[PBEsol ΔSCF on r²SCAN+rVV10 geometries] hydroxylated m-HfO2(-111) with terminal and bridging OH coverages of 2.3 and 2.3 nm⁻², C atom (bonded to 3 H and C; one of 6 alike) of intact adsorbed 2,2,6,6-tetramethyl-3,5-heptanedione (enol), adsorbed at an areal density of 0.57/nm² (remark: not checked against measurements; at best metastable, as a reacted form is lower): core-level C 1s binding-energy shift (relative to C bonded to 3 H and C in gaseous Hthd, a mean over 6 such atoms) = -0.31 eV
[HSE06 ΔSCF] nitrided SiO2 on the 4H-SiC{0001} faces, C atom (bonded to 4 Si at 1.94 to 1.96 Å; 1.2 Å from the defect's centre; 0.6 Å into the 4H-SiC from the interface at the C face (000-1) of 4H-SiC) at an O vacancy (charge 0; 0.6 Å into the amorphous SiO2 from the interface at the C face (000-1) of 4H-SiC) in a stack (remark: atoms' shifts narrowly missed their lab check; one small model of the interface; a lower structure may be missing): C 1s core-level shift relative to the mean binding energy inside defect-free 4H-SiC = 1.03 eV
[RPBE ΔSCF on r²SCAN+rVV10 geometries] clean NiSi(010) (Pnma setting, b the shortest axis), C atom (bonded to 3 H and O; one of 4 alike) of intact adsorbed Ti(OMe)4, adsorbed at an areal density of 0.89/nm² (remark: not checked against measurements; the thin slab distorts; the surface is metastable, as it has a lower form; partly dissociated, with a bond stretched by over 18%): core-level C 1s binding-energy shift (relative to C bonded to 3 H and O in gaseous Ti(OMe)4, after adding the adsorbate-free surface's work function) = -0.56 eV
[PBEsol ΔSCF on r²SCAN+rVV10 geometries] clean (100) surface of TiN, C atom (bonded to H and 2 C; one of 5 alike) of intact adsorbed aniline, adsorbed at an areal density of 0.86/nm² (remark: not checked against measurements): core-level C 1s binding-energy shift (relative to C bonded to H and 2 C in gaseous aniline, a mean over 5 such atoms, after adding the adsorbate-free surface's work function) = -1.91 eV